Calculated properties

Formula, Space group, Functional, Shear modulus of elasticity [GPa], Young's modulus E [GPa]
Sc4ZrC4, "I4/m, no. 87", r2SCAN meta-GGA, 77, 192
GeTa2O6, "Cc, no. 9", r2SCAN meta-GGA, 72, 182
Tl4Hf3O12, "P-1, no. 2", r2SCAN meta-GGA, 48, 129
RhIrSb, Pnma, r2SCAN meta-GGA, 54, 147
MgCdZn2Se4, "I-4, no. 82", r2SCAN meta-GGA, 22, 58
BaBeO2, "Cmce, no. 64", r2SCAN meta-GGA, 38, 101
FeOF, "Pnma, no. 62", r²SCAN+U, 46, 122
Ti3Pt2CuInSn2, "Imm2, no. 44", r2SCAN meta-GGA, 61, 158